Computed values

BaAlCu2 (R3m) by PBEsol (remark: without LO-TO splitting) -> highest zone-center phonon frequency 290 cm-1
AlGa2P2Sb (Cm) by LDA -> bulk modulus 78 GPa
Cu3AlS4 (copper aluminum sulfide) (I-42m), +1.5% uniaxial strain along [001] by PBEsol -> density of states within about 0.2 eV of the Fermi level 0.658 states/eV per atom, energy relative to the unstrained cell 0.535 meV/atom, uniaxial stress, positive in tension 0.750 GPa
Al-Cu compound AlCu (Cmcm), on the lattice of SnCu by LDA -> calculated band gap 0.0 eV; vs lab value: unstrained AlCu (body-centered orthorhombic): band gap = 0 eV (metallic, no gap)
CuBa3N2O (P4/mmm) by LAK (remark: doubtful: a missing or small moment may come from starting with too little spin, or none) -> density of states within about 0.2 eV of the Fermi level 0.503 states/eV per atom
AlGaHgS3Se (P1) by HISS -> calculated smallest direct gap 3.021 eV
Hf2SnPbO8 (C2) by SOGGA -> mean electron effective mass 0.40 m_e
NiAs-type niobium monosulfide (P6_3/mmc), +2% uniaxial strain along [1-100] by MACE-MPA-0 (machine-learned potential) -> energy relative to the unstrained cell 2.831 meV/atom, uniaxial stress, positive in tension 2.954 GPa
KLi2As (Pmmn) by r2SCAN -> highest zone-centre vibration of the computed cell 449.3 cm⁻¹
BeSe (P4/nmm), +1% uniaxial strain along [100], other dimensions held by rVV10 -> lowest optical phonon at the zone centre (negative if imaginary) 123.8 cm⁻¹
NaGdSe2 (sodium gadolinium selenide) (R-3m) by r²SCAN50 -> largest spin moment on one atom 7.060 μB
HfTi3N2 (Imma) by r2SCAN -> mean distance from Hf to its 3 nearest neighbours 2.174 Å
HfRu2Sb2 (I4/mmm) by LAK -> density of states within about 0.2 eV of the Fermi level 0.424 states/eV per atom
CeFeGe3 (cerium iron germanide) (I4mm), +2% uniaxial strain along [001], other dimensions held by r2SCAN -> lowest optical phonon at the zone centre (negative if imaginary) 94.28 cm⁻¹
ordered Hg0.5Zn0.5SnSb2 (I-4) by PET-OMat-S (machine-learned potential) -> lowest optical phonon at the zone centre (negative if imaginary) 30.18 cm⁻¹
Be3Ba3AsP2H3 (R3) by PBEsol -> volume 17 Å³/atom
GaMo4C2As (P-6m2) by HSE06 -> density of states within about 0.2 eV of the Fermi level 0.492 states/eV per atom
Pt-Cu-Ni compound Pt2Cu5Ni (I4/mmm) by PBEsol -> lowest optical phonon at the zone centre (negative if imaginary) 66.82 cm⁻¹
W2Cr3Si (tungsten chromium silicide) (Amm2) by MS1 -> volume 13 Å³/atom
VWSe2Te2 (P3m1) by rVV10 -> density of states within about 0.2 eV of the Fermi level 0.245 states/eV per atom, spin polarisation near the Fermi level -45.37 %, shear modulus (Hill average) 25.76 GPa, Young's modulus (Hill average) 64.30 GPa, elastic constant C11 126.4 GPa, elastic constant C12 33.92 GPa
Sr-Mg-Ag compound SrMg2Ag3 (P6/mmm) by r2SCAN -> formation energy -0.2 eV/atom
AgSbSn2 (P4/mmm) by PET-MAD-S 1.6 (machine-learned potential) (remark: doubtful: it relaxed to a cell whose proportions differ from the given one's by over 8%) -> elastic constant C11 89.75 GPa, elastic constant C12 35.43 GPa, elastic constant C13 44.75 GPa, elastic constant C33 53.08 GPa, elastic constant C44 -226.5 GPa
CsGaAsH (P3m1) by r2SCAN (remark: doubtful: two programs disagree under PBEsol) -> mean electronic relative permittivity 7.192, long-wavelength refractive index (mean over directions) 2.682
ordered Hf0.75Zr0.25N (P4/mmm) by PBEsol -> formation energy -1.9 eV/atom
GeSi2C3 (P3m1), on the lattice of TiSi2C3 by r2SCAN -> static dielectric constant 10
Ir2CuAl (Fm-3m) by HSE06 -> density of states within about 0.2 eV of the Fermi level 0.508 states/eV per atom, mean Fermi velocity 7.103 10⁵ m/s
CuAu-type copper indium sulfide, -1.5% biaxial strain in the (110) plane by LC-ωPBE -> calculated smallest direct gap 6.174 eV, energy relative to the unstrained cell 2.392 meV/atom, mean in-plane stress, positive in tension -1.250 GPa; vs lab value: unstrained CuInS2 (tetragonal, I-42d): band gap = 1.5 eV (direct)
SrPb3S4 (strontium lead sulfide) (R-3m), +1% uniaxial strain along [1-100] by r2SCAN -> lowest optical phonon at the zone centre (negative if imaginary) 31.76 cm⁻¹
cobalt antimony sulfide (CoSbS) (P2_13) by PBEsol+DMFT -> largest lasting moment of a d shell in the paramagnet 0.049 μB, largest instantaneous moment of a d shell 1.337 μB
Pd-In compound PdIn2 (Fm-3m) by MACE-MPA-0 (machine-learned potential) -> volume 23 Å³/atom
Hf3NbC2N2 (P-6m2) by PBEsol -> bulk modulus 266 GPa
AgCuAl2O4 (P-6m2), -0.5% biaxial strain in the (0001) plane by r²SCAN0 -> calculated band gap 3.3 eV